Simulation summary

Crystal  Space group  System  Theory  Remark  Result
rock-salt ZrN  Fm3̄m  (1 1 0) facet, 6.4 Å film  WC  doubtful: it includes the strain energy of another functional's geometry  specific surface energy 2.94 J/m2
ordered SnS₁.₅Se₀.₅  Cm  ultrathin sheet, 3 layers  HSE06@PBE  -  calculated E_gap 1.60 eV
CaFCl  P6₃/mmc  (112̄0) facet, 3.9 Å film  HSE06@PBE  -  calculated E_gap 7.42 eV
Si5Ge11  Pm  -  r²SCAN  -  calculated density 4.463 g/cm^3; average nearest-neighbor distance 2.403 Å; a-axis length 6.827 Å; lattice parameter b 3.951 Å; c-axis length 12.96 Å; β (conventional cell) 90.02 °
ordered Mg₀.₆Zn₀.₄O  C2/m  -  PBEsol  -  G_H 99.29 GPa; E_VRH 249.4 GPa
BN  Fmm2  ultrathin sheet, 3 layers  HSE06@PBE  -  ionisation energy 6.51 eV
calcium nitride (CaN₂)  I4/mmm  P_N defect, 1 in 16  PET-OMAD-S (machine-learned potential)  -  substitutional energy 1.05 eV
ordered Mo₀.₅W₀.₅MnCo₂P₂  Pm  -  r²SCAN  doubtful: it includes the strain energy of another functional's geometry  WMnCo₂P₂–MoMnCo₂P₂ mixing energy (Pmn21 endmembers as reference) -0.767 meV atom⁻¹
ordered GaSe₀.₅S₀.₅  -  neutral S_Se defect in a sheet, 36-atom cell  HSE06  doubtful  electron affinity χ 3.20 eV
Sn₃Si₅Ge₄  P31m  -  MACE-MPA-0 (machine-learned potential)  -  bulk elastic modulus 66 GPa
intermetallic CoPtNi  Imm2  (0 1 0) facet, 3.6 Å film  PBE  doubtful  electronic DOS in a window of about ±0.2 eV centered on the Fermi energy 1.520 states/eV per atom
aluminum gallium antimonide (Al₅GaSb₆)  Cm  (0 1 0) facet, 19.8 Å film  r²SCAN  -  specific surface energy 0.67 J/m2